DFT results

[r2SCAN] LiPdPt6 [Fm-3m]: volume per atom = 14.8 Å3/atom